First-principles data

(010) ScSbTe3 surface (space group Pnma, no. 62), slab thickness = 8.4 Å
functional: PBEsol
ionization potential: 4.85 eV

Sn4Mn4La3 (space group Immm, no. 71)
functional: r2SCAN
remark: not the ground state
a-axis length: 4.704 Å
b lattice parameter: 7.563 Å
cell parameter along the c axis: 15.52 Å
calculated density: 6.685 g/cm^3
mean NN distance: 2.942 Å
average distance d_avg from La to the 6 nearest atoms: 3.370 Å